First-principles data

Crystal & Symmetry & System & Method & Remark & Result \\
\hline
Ge1 O8 Ti3 & C222, #21 & N_O defect (site 1 of 3), dopant: N, 4.17% & PBEsol & - & length of lattice vector a 5.308 Å; b lattice parameter 9.580 Å; lattice constant c 5.302 Å; mean dopant–neighbour distance over the 3 closest atoms 1.972 Å; atomic volume change ΔΩ/Ω0 0.380 % \\
Ti4N4Cl3Br & Fmm2 & - & LDA & doubtful & electron effective mass 0.28 m_0 \\